compound & system & method & remark & avg. O bond length (O CN = 3, higher-E$_{vac}$ side) [Å] & mean QTAIM charge of O coordinated by 3 cations at the surface with the higher vacuum level [e] & mean bond length of peroxide O bound to 1 cation (at the face with the higher vacuum level) [Å] & mean Bader charge of peroxide O bound to 1 cation (at the face with the higher vacuum level) [e] & mean bond length of peroxide O bound to 3 cations (at the face with the higher vacuum level) [Å] & mean Bader charge of peroxide O bound to 3 cations (at the face with the higher vacuum level) [e] \\
\hline
free-standing (100) slab of tetragonal (P42/nmc) ZrO$_2$ with 8 cation layers & top and bottom surfaces each with 3 additional O bonded as peroxide per 37 Å² in-plane cell, indices in the 3.6 × 3.6 × 5.2 Å basis & r2SCAN+rVV10 & not checked against measurements; it may have no barrier to the lower form; only metastable & 2.09 & -1.30 & 2.04 & -0.54 & 2.24 & -0.79 \\